Simulation summary

1. Mg3MoN4 in Pmn21, No. 31, neutral missing molybdenum atom, Mo-rich: r2SCAN meta-GGA defect formation energy 8.75 eV
2. ordered ZnSnAs1.5P0.5 in C2, No. 5, neutral missing zinc atom, Zn-rich: r²SCAN+rVV10 defect formation energy 2.44 eV
3. Na2B12H12 in P21/c, neutral H vacancy, site 4e at 0.0 0.05 0.62, H-rich: r2SCAN meta-GGA defect formation energy 2.12 eV
4. ordered SrTe0.75S0.25 in P2/c, No. 13, neutral missing sulfur atom, S-rich: r²SCAN+rVV10 defect formation energy 5.28 eV
5. cementite-type tricobalt carbide, neutral missing cobalt atom, site 8d at 0.18 0.07 0.67, Co-rich: r2SCAN meta-GGA defect formation energy 1.02 eV
6. ScPt2In in Fm-3m, neutral Pt vacancy, Pt-rich: r2SCAN meta-GGA defect formation energy 0.99 eV
7. 2H-silver aluminate, neutral missing oxygen atom, O-rich: r2SCAN meta-GGA defect formation energy 5.04 eV
8. ordered MgTe0.25Se0.75 in R3m, No. 160, neutral missing magnesium atom, site 3a at 0 0 0, Mg-rich: r²SCAN+rVV10 defect formation energy 3.84 eV
9. Ga3RuY in Pm-3m, No. 221, neutral missing yttrium atom, Y-rich: r2SCAN meta-GGA defect formation energy 3.22 eV
10. MgO4Sb2 in P42/mbc, No. 135, neutral missing antimony atom, Sb-rich: r2SCAN meta-GGA defect formation energy 6.15 eV
11. ordered Mg0.5Zn0.5O in P3m1, No. 156, neutral missing magnesium atom, Mg-rich: r2SCAN meta-GGA defect formation energy 8.75 eV
12. PSn3Zr5 in P63/mcm, No. 193, neutral missing phosphorus atom, P-rich: r2SCAN meta-GGA defect formation energy 2.34 eV